First-principles data

monoclinic PtCu$_3$ (C2/m), biaxial ε$_∥$ = -2.25%, (100) plane by MACE-MPA-0 (machine-learned potential) -> volume per atom 13 Å3/atom
RbN2 (I4/mmm), +1.5% biaxial strain in the (100) plane by LDA -> volume per atom 20 Å3/atom
monoclinic GeSi$_5$N$_8$ (Pm), biaxial ε$_∥$ = -2.4%, (001) plane by GFN1-xTB (tight binding) -> volume per atom 11 Å3/atom
monoclinic Pb$_7$S$_6$Se (C2/m), uniaxial strain ∥ [001]: -1% by PBEsol -> volume per atom 26 Å3/atom